First-principles data

According to r2SCAN, Cu₂AgAu in P4/mmm has a density of states at the Fermi energy including spin-orbit interaction of 0.28 per eV per atom.

According to r2SCAN, CaPtZnGa₂ in Imm2 has a density of states at the Fermi energy including spin-orbit interaction of 0.44 per eV per atom.

According to r²SCAN+rVV10, Ba2Sb2Te in I4/mmm has a density of states at the Fermi energy including spin-orbit interaction of 0.18 per eV per atom.

At the r2SCAN level, Sr₅Au₂ in C2/c shows a density of states at the Fermi energy including spin-orbit interaction of 0.86 per eV per atom.

According to r²SCAN+rVV10, Sc3In3UTe8 in R-3m has a density of states at the Fermi energy including spin-orbit interaction of 0.24 per eV per atom.

At the r2SCAN level, Sc₂WMn₅B₂ in P4/mbm shows a density of states at the Fermi energy including spin-orbit interaction of 0.50 per eV per atom and a cohesive energy including spin-orbit coupling of 4.63 eV atom⁻¹.

At the r2SCAN level, Pt3InGa2 in P21/m shows a density of states at the Fermi energy including spin-orbit interaction of 0.24 per eV per atom.

According to r2SCAN, Ta₂MnAl₃ in P6₃/mmc has a density of states at the Fermi energy including spin-orbit interaction of 0.47 per eV per atom and a cohesive energy including spin-orbit coupling of 5.20 eV atom⁻¹.

At the r2SCAN level, Ir3ZnGa2 in P4/mmm shows a density of states at the Fermi energy including spin-orbit interaction of 0.18 per eV per atom.

According to r2SCAN, Pt3Ag in R-3m has a density of states at the Fermi energy including spin-orbit interaction of 1.05 per eV per atom.

At the r²SCAN+rVV10 level, AgSbTeSe in P4/mmm shows a density of states at the Fermi energy including spin-orbit interaction of 0.27 per eV per atom.

According to r2SCAN, Pt4B in Ccce has a density of states at the Fermi energy including spin-orbit interaction of 0.43 per eV per atom and a cohesive energy including spin-orbit coupling of 5.43 eV atom⁻¹.